DFT results

crystal, symmetry, system, method, DOS within ~0.4 eV of E_F [states/eV per atom]
Sr-Zn-In-Al compound Sr₂Zn₃InAl₄, P4̄m2, "neutral Sr antisite on the Al site (site 1 of 3), 30-atom simulation cell", DFT-HSE06, 0.304
Ga₃In₃P₂Sb₄, Cm, -, DFT-HSE06, 0.048